Computed values

At the optB88-vdW level, a neutral Hf-on-Zr antisite in HfZr (P-6m2) (36-atom cell, Hf-rich) (remark: doubtful: it includes the strain energy of another functional's geometry) shows a defect formation energy of -0.07 eV.